Computed values

bare Cu(111) surface, HfCl4 adsorbed on a full inhibitor layer of pyridine (bound by pyridine → C5H4N* + ½ H2; 4.7 per nm²), less one molecule per cell,, 1.48 nm² periodic slab model by transition-state theory on rev-vdW-DF2//r²SCAN+rVV10 (remark: not checked against measurements; it binds more strongly between the inhibitors; rates may be too high at low temperature; with estimated vibrations) => molecular desorption activation energy from the local Arrhenius slope at 250 °C 0.50 eV, log10(k_des/s⁻¹) for molecular desorption at 150 °C 10.0, log10(k_des/s⁻¹) for molecular desorption at 250 °C 11.2, log10(k_des/s⁻¹) for molecular desorption at 350 °C 11.9
bare Mo(110) surface, MoO2Cl2 adsorbed on a full inhibitor layer of methanesulfonic acid (bound by MeSO3H → CH3SO3* + ½ H2; 5.9 per nm²), 1.54 nm² periodic slab model by transition-state theory on optB88-vdW//r²SCAN+rVV10 (remark: not checked against measurements; with estimated vibrations) => molecular desorption activation energy from the local Arrhenius slope at 400 °C 0.85 eV, log10(k_des/s⁻¹) for molecular desorption at 250 °C 10.0, log10(k_des/s⁻¹) for molecular desorption at 400 °C 11.8, log10(k_des/s⁻¹) for molecular desorption at 550 °C 13.0
amorphous Si3N4 surface with 4.3 NH2 nm⁻² and 4.3 NH nm⁻², (cyclopentadienyl)tris(dimethylamido)hafnium adsorbed on a full inhibitor layer of benzenethiol (bound by PhSH + NH2* → C6H5S* + NH3; 3.4 per nm²), less one molecule per cell,, 1.16 nm² periodic slab model by transition-state theory on r²SCAN+rVV10 (remark: not checked against measurements; one patch of a glass that a learned potential made; the slab has a lower form; with estimated vibrations) => molecular desorption activation energy from the local Arrhenius slope at 250 °C 0.75 eV, log10 of the pre-exponential for desorption of the adsorbed molecule without reaction, in s⁻¹, at 250 °C 19.1, log10(k_des/s⁻¹) for molecular desorption at 150 °C 10.1, log10(k_des/s⁻¹) for molecular desorption at 250 °C 11.8, log10(k_des/s⁻¹) for molecular desorption at 350 °C 13.0
bare W(110), AlCl3 adsorbed on a full inhibitor layer of aniline (bound by aniline → C6H6N* + ½ H2; 2.0 per nm²), less one molecule per cell,, 1.48 nm² cell by transition-state theory on r²SCAN+rVV10 (remark: not checked against measurements; with estimated vibrations) => molecular desorption activation energy from the local Arrhenius slope at 250 °C 2.99 eV, log10 of the pre-exponential for desorption of the adsorbed molecule without reaction, in s⁻¹, at 250 °C 16.7, log10(k_des/s⁻¹) for molecular desorption at 150 °C -19.0, log10(k_des/s⁻¹) for molecular desorption at 250 °C -12.1, log10(k_des/s⁻¹) for molecular desorption at 350 °C -7.5
a-TiO2 slab with 4.1 surface OH per nm², HfCl4 adsorbed, 1.46 nm² periodic slab model by transition-state theory on HSE06-D3(BJ)//r²SCAN+rVV10 (remark: not checked against measurements; one patch of a glass that a learned potential made) => molecular desorption activation energy from the local Arrhenius slope at 250 °C 2.22 eV, log10(k_des/s⁻¹) for molecular desorption at 150 °C -8.8, log10(k_des/s⁻¹) for molecular desorption at 250 °C -3.7, log10(k_des/s⁻¹) for molecular desorption at 350 °C -0.3, log10(k_des/s⁻¹) for molecular desorption at 450 °C 2.1
amorphous HfO2 with 6.7 OH per nm², (2,4-dimethylpentadienyl)(ethylcyclopentadienyl)ruthenium adsorbed, 1.19 nm² cell by transition-state theory on optB88-vdW//r²SCAN+rVV10 (remark: not checked against measurements; one patch of a glass that a learned potential made) => molecular desorption activation energy from the local Arrhenius slope at 250 °C 1.37 eV, log10(k_des/s⁻¹) for molecular desorption at 150 °C 1.7, log10(k_des/s⁻¹) for molecular desorption at 250 °C 4.8, log10(k_des/s⁻¹) for molecular desorption at 350 °C 6.9, log10(k_des/s⁻¹) for molecular desorption at 450 °C 8.4
amorphous Al2O3 with 7.2 OH per nm², MoOF4 adsorbed on a full inhibitor layer of acetic acid (bound by AcOH + OH* → C2H3O2* + H2O; 5.4 per nm²), less one molecule per cell,, 1.11 nm² cell by transition-state theory on optB88-vdW//r²SCAN+rVV10 (remark: not checked against measurements; a better pose may have been missed; one patch of a glass that a learned potential made; the reference layer relaxed to a lower form; the slab has a lower form; with estimated vibrations) => molecular desorption activation energy from the local Arrhenius slope at 400 °C 1.00 eV, log10(k_des/s⁻¹) for molecular desorption at 250 °C 8.4, log10(k_des/s⁻¹) for molecular desorption at 400 °C 10.5, log10(k_des/s⁻¹) for molecular desorption at 550 °C 11.9
a-SiO2 slab with 4.1 surface OH per nm², phenylphosphonic acid adsorbed, 1.45 nm² periodic slab model by transition-state theory on rev-vdW-DF2//r²SCAN+rVV10 (remark: not checked against measurements; one patch of a glass that a learned potential made; the slab has a lower form) => molecular desorption activation energy from the local Arrhenius slope at 250 °C 1.49 eV, log10(k_des/s⁻¹) for molecular desorption at 150 °C 2.1, log10(k_des/s⁻¹) for molecular desorption at 250 °C 5.5, log10(k_des/s⁻¹) for molecular desorption at 350 °C 7.8, log10(k_des/s⁻¹) for molecular desorption at 450 °C 9.4
bare Ru(0001) surface, RuO4 adsorbed on a full inhibitor layer of thiophene (bound by thiophene → C4H4S*; 2.5 per nm²), 1.57 nm² periodic slab model by transition-state theory on r²SCAN+rVV10 (remark: not checked against measurements; with estimated vibrations) => molecular desorption activation energy from the local Arrhenius slope at 250 °C 2.98 eV, log10 of the pre-exponential for desorption of the adsorbed molecule without reaction, in s⁻¹, at 250 °C 17.7, log10(k_des/s⁻¹) for molecular desorption at 150 °C -17.8, log10(k_des/s⁻¹) for molecular desorption at 250 °C -11.0, log10(k_des/s⁻¹) for molecular desorption at 350 °C -6.4
Cu2O(100) with 5.6 bridging OH per nm² (a model of copper's native oxide), carrying the product of O-H* + RuO4 → O-RuO3(OH)*, H2 adsorbed, 1.43 nm² periodic slab model by transition-state theory on HSE06-D3(BJ)//r²SCAN+rVV10 (remark: not checked against measurements; the precursor's own reaction is doubtful) => molecular desorption activation energy from the local Arrhenius slope at 250 °C 0.02 eV, log10(k_des/s⁻¹) for molecular desorption at 150 °C 12.7, log10(k_des/s⁻¹) for molecular desorption at 250 °C 12.8, log10(k_des/s⁻¹) for molecular desorption at 350 °C 12.8, log10(k_des/s⁻¹) for molecular desorption at 450 °C 12.8